DFT results

Calculations on SnH3Br in Cmc21 with HSE06+D3 yield a volume per atom of 20.6 A^3/atom.
Calculations on Ga3PtY4 in Imm2, orthorhombic with PET-MAD-S 1.6 (machine-learned potential) yield an incompressibility of 70 GPa.